Task: estimate the DFT (r2SCAN) result for Ho2Ni2Al (Immm).
Answer: formation energy -0.57 eV per atom

Q: What does r²SCAN+U give for Cs2Rb4ZnFeO5 (Cm)?
A: The formation energy is -1.44 eV per atom.

Task: estimate the r²SCAN+rVV10 result for Ra2NBr (R-3m).
Answer: formation energy -1.30 eV per atom

Task: estimate the DFT (r2SCAN) result for BiIn2SbO8 (Cmmm).
Answer: formation energy -1.50 eV per atom

Task: estimate the r²SCAN+rVV10 result for Cs2TiCu2Po4 (C222).
Answer: formation energy -0.62 eV per atom

Q: What does DFT (r2SCAN) give for Nb4CoGe (P4/mcc)?
A: The formation energy is -0.27 eV per atom.

Task: estimate the DFT (r2SCAN) result for Pd5Sb (Cmmm).
Answer: formation energy -0.29 eV per atom

Q: What does r²SCAN+rVV10 give for CsVOBr4 (C2)?
A: The formation energy is -1.53 eV per atom.

Q: What does r²SCAN+rVV10 give for Tl2Ce2TiS6 (C2/m)?
A: The formation energy is -1.56 eV per atom.

Q: What does DFT (r2SCAN) give for Cs2RbCa2F7 (I4/mmm)?
A: The formation energy is -3.59 eV per atom.

Task: estimate the DFT (r2SCAN) result for Ca2LaCu2Al7 (R-3m).
Answer: formation energy -0.42 eV per atom

Q: What does DFT (r2SCAN) give for ordered TaW0.25Mo0.75 (Pmmm)?
A: The formation energy is -0.17 eV per atom.